Calculated properties

According to binary-encounter-Bethe (BEB) theory on Hartree-Fock orbitals with an ωB97M-V threshold, gaseous Si(SiMe3)Cl3 (name: trichloro(trimethylsilyl)silane) (remark: not checked against measurements) has a total electron-impact ionization cross section at 70 eV of 23.1 Å², a total electron-impact ionization cross section at 100 eV of 22.2 Å², a total electron-impact ionization cross section at 200 eV of 17.2 Å², a total electron-impact ionization cross section at 500 eV of 9.88 Å² and a total electron-impact ionization cross section at 1000 eV of 5.92 Å².
According to binary-encounter-Bethe (BEB) theory on Hartree-Fock orbitals with an ωB97M-V threshold, gaseous Ni(CO)2(PF3) (name: dicarbonyl(trifluorophosphine)nickel) (remark: not checked against measurements; its ionization threshold is unsure; Hartree-Fock's electronic state may differ from DFT's) has a total electron-impact ionization cross section at 70 eV of 11.9 Å², a total electron-impact ionization cross section at 100 eV of 12.9 Å², a total electron-impact ionization cross section at 200 eV of 12.0 Å², a total electron-impact ionization cross section at 500 eV of 8.17 Å² and a total electron-impact ionization cross section at 1000 eV of 5.28 Å².
At the binary-encounter-Bethe (BEB) theory on Hartree-Fock orbitals with an ωB97M-V threshold level, gaseous GeMe2(CF3) (name: dimethyl(trifluoromethyl)germanium) (remark: not checked against measurements) shows a total electron-impact ionization cross section at 70 eV of 12.5 Å², a total electron-impact ionization cross section at 100 eV of 12.7 Å², a total electron-impact ionization cross section at 200 eV of 10.6 Å², a total electron-impact ionization cross section at 500 eV of 6.55 Å² and a total electron-impact ionization cross section at 1000 eV of 4.06 Å².
According to binary-encounter-Bethe (BEB) theory on Hartree-Fock orbitals with an ωB97M-V threshold, gaseous SiMe(OEt) (name: ethoxo(methyl)silicon) (remark: not checked against measurements) has a total electron-impact ionization cross section at 70 eV of 13.1 Å², a total electron-impact ionization cross section at 100 eV of 12.7 Å², a total electron-impact ionization cross section at 200 eV of 9.99 Å², a total electron-impact ionization cross section at 500 eV of 5.84 Å² and a total electron-impact ionization cross section at 1000 eV of 3.53 Å².
At the binary-encounter-Bethe (BEB) theory on Hartree-Fock orbitals with an ωB97M-V threshold level, gaseous BCl2(SMe) (name: dichloro(methanethiolato)borane) (remark: not checked against measurements) shows a total electron-impact ionization cross section at 70 eV of 13.8 Å², a total electron-impact ionization cross section at 100 eV of 13.2 Å², a total electron-impact ionization cross section at 200 eV of 10.2 Å², a total electron-impact ionization cross section at 500 eV of 5.87 Å² and a total electron-impact ionization cross section at 1000 eV of 3.53 Å².
At the binary-encounter-Bethe (BEB) theory on Hartree-Fock orbitals with an ωB97M-V threshold level, gaseous MgCl(SMe) (name: chloro(methanethiolato)magnesium) (remark: not checked against measurements) shows a total electron-impact ionization cross section at 70 eV of 12.6 Å², a total electron-impact ionization cross section at 100 eV of 11.8 Å², a total electron-impact ionization cross section at 200 eV of 8.85 Å², a total electron-impact ionization cross section at 500 eV of 4.97 Å² and a total electron-impact ionization cross section at 1000 eV of 2.95 Å².
At the binary-encounter-Bethe (BEB) theory on Hartree-Fock orbitals with an ωB97M-V threshold level, gaseous MoF4(NH2) (name: amidotetrafluoromolybdenum) (remark: not checked against measurements; Hartree-Fock's electronic state may differ from DFT's) shows a total electron-impact ionization cross section at 70 eV of 8.68 Å², a total electron-impact ionization cross section at 100 eV of 9.35 Å², a total electron-impact ionization cross section at 200 eV of 8.61 Å², a total electron-impact ionization cross section at 500 eV of 5.70 Å² and a total electron-impact ionization cross section at 1000 eV of 3.63 Å².
According to binary-encounter-Bethe (BEB) theory on Hartree-Fock orbitals with an ωB97M-V threshold, gaseous ZnH(SiH3) (name: hydrido(silyl)zinc) (remark: not checked against measurements) has a total electron-impact ionization cross section at 70 eV of 7.91 Å², a total electron-impact ionization cross section at 100 eV of 7.47 Å², a total electron-impact ionization cross section at 200 eV of 5.86 Å², a total electron-impact ionization cross section at 500 eV of 3.58 Å² and a total electron-impact ionization cross section at 1000 eV of 2.25 Å².
At the binary-encounter-Bethe (BEB) theory on Hartree-Fock orbitals with an ωB97M-V threshold level, gaseous Co(O)H2 (name: dihydridooxocobalt) (remark: not checked against measurements; Hartree-Fock's electronic state may differ from DFT's; a species has a lower, rearranged form) shows a total electron-impact ionization cross section at 70 eV of 4.82 Å², a total electron-impact ionization cross section at 100 eV of 4.97 Å², a total electron-impact ionization cross section at 200 eV of 4.45 Å², a total electron-impact ionization cross section at 500 eV of 2.97 Å² and a total electron-impact ionization cross section at 1000 eV of 1.91 Å².
At the binary-encounter-Bethe (BEB) theory on Hartree-Fock orbitals with an ωB97M-V threshold level, gaseous P(SiH3)3 (name: tris(silyl)phosphine) (remark: not checked against measurements) shows a total electron-impact ionization cross section at 70 eV of 16.3 Å², a total electron-impact ionization cross section at 100 eV of 15.1 Å², a total electron-impact ionization cross section at 200 eV of 11.1 Å², a total electron-impact ionization cross section at 500 eV of 6.11 Å² and a total electron-impact ionization cross section at 1000 eV of 3.61 Å².
According to binary-encounter-Bethe (BEB) theory on Hartree-Fock orbitals with an ωB97M-V threshold, gaseous CoI(CO) (name: carbonyliodocobalt) (remark: not checked against measurements; its ionization threshold is unsure; Hartree-Fock's electronic state may differ from DFT's) has a total electron-impact ionization cross section at 70 eV of 10.3 Å², a total electron-impact ionization cross section at 100 eV of 9.97 Å², a total electron-impact ionization cross section at 200 eV of 8.06 Å², a total electron-impact ionization cross section at 500 eV of 4.93 Å² and a total electron-impact ionization cross section at 1000 eV of 3.07 Å².
According to binary-encounter-Bethe (BEB) theory on Hartree-Fock orbitals with an ωB97M-V threshold, gaseous SiH3(dmae) (name: (2-dimethylaminoethoxy)silane) (remark: not checked against measurements) has a total electron-impact ionization cross section at 70 eV of 17.6 Å², a total electron-impact ionization cross section at 100 eV of 17.3 Å², a total electron-impact ionization cross section at 200 eV of 13.9 Å², a total electron-impact ionization cross section at 500 eV of 8.20 Å² and a total electron-impact ionization cross section at 1000 eV of 4.98 Å².
At the binary-encounter-Bethe (BEB) theory on Hartree-Fock orbitals with an ωB97M-V threshold level, gaseous SbH2(NHMe) (name: dihydrido(methylamido)antimony) (remark: not checked against measurements) shows a total electron-impact ionization cross section at 70 eV of 10.6 Å², a total electron-impact ionization cross section at 100 eV of 10.0 Å², a total electron-impact ionization cross section at 200 eV of 7.65 Å², a total electron-impact ionization cross section at 500 eV of 4.35 Å² and a total electron-impact ionization cross section at 1000 eV of 2.60 Å².
At the binary-encounter-Bethe (BEB) theory on Hartree-Fock orbitals with an ωB97M-V threshold level, gaseous RuOBr (name: bromooxoruthenium) (remark: not checked against measurements; its ionization threshold is unsure; Hartree-Fock's electronic state may differ from DFT's; a ground state's spin is unsure) shows a total electron-impact ionization cross section at 70 eV of 9.68 Å², a total electron-impact ionization cross section at 100 eV of 9.47 Å², a total electron-impact ionization cross section at 200 eV of 7.67 Å², a total electron-impact ionization cross section at 500 eV of 4.61 Å² and a total electron-impact ionization cross section at 1000 eV of 2.82 Å².
At the binary-encounter-Bethe (BEB) theory on Hartree-Fock orbitals with an ωB97M-V threshold level, gaseous AlCl(NH2) (name: amidochloroaluminium) (remark: not checked against measurements) shows a total electron-impact ionization cross section at 70 eV of 8.78 Å², a total electron-impact ionization cross section at 100 eV of 8.32 Å², a total electron-impact ionization cross section at 200 eV of 6.36 Å², a total electron-impact ionization cross section at 500 eV of 3.63 Å² and a total electron-impact ionization cross section at 1000 eV of 2.17 Å².
At the binary-encounter-Bethe (BEB) theory on Hartree-Fock orbitals with an ωB97M-V threshold level, gaseous SnCl2(OMe2) (name: dichloro(dimethyl ether)tin) (remark: not checked against measurements) shows a total electron-impact ionization cross section at 70 eV of 17.1 Å², a total electron-impact ionization cross section at 100 eV of 16.4 Å², a total electron-impact ionization cross section at 200 eV of 12.8 Å², a total electron-impact ionization cross section at 500 eV of 7.38 Å² and a total electron-impact ionization cross section at 1000 eV of 4.45 Å².
According to binary-encounter-Bethe (BEB) theory on Hartree-Fock orbitals with an ωB97M-V threshold, gaseous Nb(NtBu)Br3 (name: tribromo(tert-butylimido)niobium) (remark: not checked against measurements; Hartree-Fock's electronic state may differ from DFT's) has a total electron-impact ionization cross section at 70 eV of 27.1 Å², a total electron-impact ionization cross section at 100 eV of 26.1 Å², a total electron-impact ionization cross section at 200 eV of 20.3 Å², a total electron-impact ionization cross section at 500 eV of 11.8 Å² and a total electron-impact ionization cross section at 1000 eV of 7.09 Å².
At the binary-encounter-Bethe (BEB) theory on Hartree-Fock orbitals with an ωB97M-V threshold level, gaseous Ge(OH)(dmamp) (name: (1-dimethylamino-2-methyl-2-propoxo)(hydroxo)germanium) (remark: not checked against measurements) shows a total electron-impact ionization cross section at 70 eV of 23.4 Å², a total electron-impact ionization cross section at 100 eV of 23.1 Å², a total electron-impact ionization cross section at 200 eV of 18.7 Å², a total electron-impact ionization cross section at 500 eV of 11.1 Å² and a total electron-impact ionization cross section at 1000 eV of 6.76 Å².
According to binary-encounter-Bethe (BEB) theory on Hartree-Fock orbitals with an ωB97M-V threshold, gaseous Me2C=CH2 (name: isobutene) (remark: not checked against measurements) has a total electron-impact ionization cross section at 70 eV of 10.2 Å², a total electron-impact ionization cross section at 100 eV of 9.95 Å², a total electron-impact ionization cross section at 200 eV of 7.87 Å², a total electron-impact ionization cross section at 500 eV of 4.59 Å² and a total electron-impact ionization cross section at 1000 eV of 2.78 Å².
At the binary-encounter-Bethe (BEB) theory on Hartree-Fock orbitals with an ωB97M-V threshold level, gaseous InH3(NMe3) (name: trihydrido(trimethylamine)indium) (remark: not checked against measurements) shows a total electron-impact ionization cross section at 70 eV of 15.4 Å², a total electron-impact ionization cross section at 100 eV of 15.1 Å², a total electron-impact ionization cross section at 200 eV of 12.1 Å², a total electron-impact ionization cross section at 500 eV of 7.27 Å² and a total electron-impact ionization cross section at 1000 eV of 4.46 Å².
At the binary-encounter-Bethe (BEB) theory on Hartree-Fock orbitals with an ωB97M-V threshold level, gaseous SiHBr2 (name: dibromosilyl radical) (remark: not checked against measurements) shows a total electron-impact ionization cross section at 70 eV of 11.3 Å², a total electron-impact ionization cross section at 100 eV of 10.5 Å², a total electron-impact ionization cross section at 200 eV of 7.76 Å², a total electron-impact ionization cross section at 500 eV of 4.31 Å² and a total electron-impact ionization cross section at 1000 eV of 2.55 Å².
According to binary-encounter-Bethe (BEB) theory on Hartree-Fock orbitals with an ωB97M-V threshold, gaseous PH2(SiH3) (name: (silyl)phosphine) (remark: not checked against measurements) has a total electron-impact ionization cross section at 70 eV of 8.75 Å², a total electron-impact ionization cross section at 100 eV of 8.09 Å², a total electron-impact ionization cross section at 200 eV of 5.94 Å², a total electron-impact ionization cross section at 500 eV of 3.28 Å² and a total electron-impact ionization cross section at 1000 eV of 1.94 Å².
According to binary-encounter-Bethe (BEB) theory on Hartree-Fock orbitals with an ωB97M-V threshold, gaseous Re(OH)2 (name: dihydroxorhenium) (remark: not checked against measurements; its ionization threshold is unsure; Hartree-Fock's electronic state may differ from DFT's; a ground state's spin is unsure) has a total electron-impact ionization cross section at 70 eV of 8.51 Å², a total electron-impact ionization cross section at 100 eV of 8.49 Å², a total electron-impact ionization cross section at 200 eV of 7.07 Å², a total electron-impact ionization cross section at 500 eV of 4.33 Å² and a total electron-impact ionization cross section at 1000 eV of 2.68 Å².
At the binary-encounter-Bethe (BEB) theory on Hartree-Fock orbitals with an ωB97M-V threshold level, gaseous FeF(CO)3 (name: tricarbonylfluoroiron) (remark: not checked against measurements; Hartree-Fock's electronic state may differ from DFT's; a ground state's spin is unsure) shows a total electron-impact ionization cross section at 70 eV of 10.3 Å², a total electron-impact ionization cross section at 100 eV of 10.9 Å², a total electron-impact ionization cross section at 200 eV of 9.92 Å², a total electron-impact ionization cross section at 500 eV of 6.54 Å² and a total electron-impact ionization cross section at 1000 eV of 4.17 Å².